Formula & Space group & Theory & Remark & N(E) within ~0.4 eV of E$_F$ [states/eV per atom] \\
\hline
titanium zinc antimonide (Ti$_{10}$ZnSb$_5$) & C2 & MGGAC & doubtful: the average over energy may be far from the value at the Fermi level itself, and can even change the other way & 0.820 \\